| formula | space group | method | mean atomic volume [Å³/atom] |
|---|---|---|---|
| barium europium gold antimonide (BaEu$_{2}$Au$_{2}$Sb$_{2}$) | Immm, orthorhombic | DFT-PBE | 30.6 |
| potassium palladium selenide (K$_{2}$PdSe$_{2}$) | Immm, orthorhombic | DFT-PBE | 28.1 |
| lithium vanadium oxide (Li$_{2}$V$_{3}$O$_{7}$) | P1, triclinic | DFT-HSE06 | 10.3 |
| Nb5Si4 | Cmce | DFT-r2SCAN | 16.2 |
| PbBiU4N4 | P4/mmm | r²SCAN+rVV10 | 19.2 |
| PCl4 | Cm | r²SCAN+D4 | 29.3 |
| potassium calcium molybdenum sulfide (KCaMoS$_{3}$) | C2/m, monoclinic | DFT-r2SCAN | 27.2 |
| cesium rubidium palladium chloride (CsRbPd$_{2}$Cl$_{6}$) | Fm$\bar{3}$m, cubic | DFT-r2SCAN | 24.7 |
| LiRhSe2 | P3m1 | DFT-r2SCAN | 19.8 |
| PdAu$_{2}$Bi$_{3}$ intermetallic | P6$_{3}$/mcm, hexagonal | DFT-r2SCAN | 24.7 |
| Sb$_{3}$AsTe$_{3}$ | R3m, rhombohedral | r²SCAN+rVV10 | 30.5 |
| yttrium indium fluoride (YInF$_{6}$) | Imma, orthorhombic | DFT-PBE | 24.2 |